Q: What does PET-OMat-S (machine-learned potential) give for NbTa3C2N2 in P-6m2, hexagonal?
A: The elastic constant C44 is 134.9 GPa, the Poisson's ratio (Hill average) is 0.265, the longitudinal speed of sound in a polycrystal is 6.420 km/s, the transverse speed of sound in a polycrystal is 3.632 km/s and the elastic Debye temperature is 536.2 K.